Q: What does G0W0@ωB97X-D3(BJ)//ωB97X-D3(BJ) give for gaseous BEt2 (name: diethylboron) (remark: not checked against measurements)?
A: The BE of occupied level 13 (levels counted from the highest, degeneracies grouped) is 21.0 eV and the BE of occupied level 14 (levels counted from the highest, degeneracies grouped) is 24.2 eV.

Q: What does G0W0@ωB97X-D3(BJ)//ωB97X-D3(BJ) give for gaseous SiCl2(NMe2) (name: dichloro(dimethylamido)silicon) (remark: not checked against measurements)?
A: The BE of occupied level 13 (levels counted from the highest, degeneracies grouped) is 14.5 eV, the BE of occupied level 14 (levels counted from the highest, degeneracies grouped) is 15.8 eV, the BE of occupied level 15 (levels counted from the highest, degeneracies grouped) is 16.0 eV, the BE of occupied level 16 (levels counted from the highest, degeneracies grouped) is 16.2 eV, the BE of occupied level 17 (levels counted from the highest, degeneracies grouped) is 17.7 eV and the BE of occupied level 18 (levels counted from the highest, degeneracies grouped) is 21.3 eV.

Task: estimate the G0W0@ωB97X-D3(BJ)//ωB97X-D3(BJ) result for gaseous MoO2(OMe)2 (name: dimethoxodioxomolybdenum) (remark: not checked against measurements).
Answer: BE of occupied level 13 (levels counted from the highest, degeneracies grouped) 31.0 eV

Task: estimate the G0W0@ωB97X-D3(BJ)//ωB97X-D3(BJ) result for gaseous RhH(OAc)2 (name: bis(acetato)hydridorhodium) (remark: not checked against measurements).
Answer: BE of occupied level 13 (levels counted from the highest, degeneracies grouped) 16.8 eV, BE of occupied level 14 (levels counted from the highest, degeneracies grouped) 18.6 eV, BE of occupied level 15 (levels counted from the highest, degeneracies grouped) 24.4 eV, BE of occupied level 16 (levels counted from the highest, degeneracies grouped) 30.3 eV and BE of occupied level 17 (levels counted from the highest, degeneracies grouped) 33.5 eV

Task: estimate the G0W0@ωB97X-D3(BJ)//ωB97X-D3(BJ) result for gaseous ZrCl2(OiPr) (name: dichloro(isopropoxo)zirconium) (remark: not checked against measurements).
Answer: BE of occupied level 13 (levels counted from the highest, degeneracies grouped) 16.9 eV, BE of occupied level 14 (levels counted from the highest, degeneracies grouped) 19.8 eV, BE of occupied level 15 (levels counted from the highest, degeneracies grouped) 23.0 eV, BE of occupied level 16 (levels counted from the highest, degeneracies grouped) 24.1 eV, BE of occupied level 17 (levels counted from the highest, degeneracies grouped) 24.8 eV and BE of occupied level 18 (levels counted from the highest, degeneracies grouped) 30.5 eV

Q: What does G0W0@ωB97X-D3(BJ)//ωB97X-D3(BJ) give for gaseous WF2Cl4 (name: tetrachlorodifluorotungsten) (remark: not checked against measurements)?
A: The BE of occupied level 13 (levels counted from the highest, degeneracies grouped) is 26.1 eV, the BE of occupied level 14 (levels counted from the highest, degeneracies grouped) is 36.6 eV and the BE of occupied level 15 (levels counted from the highest, degeneracies grouped) is 37.4 eV.

Q: What does G0W0@ωB97X-D3(BJ)//ωB97X-D3(BJ) give for gaseous CuCp(NCMe) (name: (acetonitrile)(cyclopentadienyl)copper) (remark: not checked against measurements)?
A: The BE of occupied level 13 (levels counted from the highest, degeneracies grouped) is 18.4 eV, the BE of occupied level 14 (levels counted from the highest, degeneracies grouped) is 21.3 eV, the BE of occupied level 15 (levels counted from the highest, degeneracies grouped) is 25.7 eV and the BE of occupied level 16 (levels counted from the highest, degeneracies grouped) is 29.9 eV.

Task: estimate the G0W0@ωB97X-D3(BJ)//ωB97X-D3(BJ) result for gaseous ReO2F2 (name: difluorodioxorhenium) (remark: not checked against measurements).
Answer: BE of occupied level 13 (levels counted from the highest, degeneracies grouped) 17.7 eV, BE of occupied level 14 (levels counted from the highest, degeneracies grouped) 17.7 eV, BE of occupied level 15 (levels counted from the highest, degeneracies grouped) 30.3 eV, BE of occupied level 16 (levels counted from the highest, degeneracies grouped) 30.8 eV and BE of occupied level 17 (levels counted from the highest, degeneracies grouped) 37.1 eV

Task: estimate the G0W0@ωB97X-D3(BJ)//ωB97X-D3(BJ) result for gaseous RuF2(CO)2 (name: dicarbonyldifluororuthenium) (remark: not checked against measurements; a ground state's spin is unsure).
Answer: BE of occupied level 13 (levels counted from the highest, degeneracies grouped) 34.2 eV and BE of occupied level 14 (levels counted from the highest, degeneracies grouped) 36.1 eV

Task: estimate the G0W0@ωB97X-D3(BJ)//ωB97X-D3(BJ) result for gaseous GeF(OH)2 (name: fluorodihydroxogermanium) (remark: not checked against measurements).
Answer: BE of occupied level 13 (levels counted from the highest, degeneracies grouped) 19.7 eV, BE of occupied level 14 (levels counted from the highest, degeneracies grouped) 31.4 eV, BE of occupied level 15 (levels counted from the highest, degeneracies grouped) 31.9 eV and BE of occupied level 16 (levels counted from the highest, degeneracies grouped) 36.0 eV

Q: What does G0W0@ωB97X-D3(BJ)//ωB97X-D3(BJ) give for gaseous HfEt(NMe2)3 (name: tris(dimethylamido)(ethyl)hafnium) (remark: not checked against measurements)?
A: The BE of occupied level 13 (levels counted from the highest, degeneracies grouped) is 19.1 eV, the BE of occupied level 14 (levels counted from the highest, degeneracies grouped) is 19.8 eV, the BE of occupied level 15 (levels counted from the highest, degeneracies grouped) is 22.8 eV, the BE of occupied level 16 (levels counted from the highest, degeneracies grouped) is 26.9 eV and the BE of occupied level 17 (levels counted from the highest, degeneracies grouped) is 39.1 eV.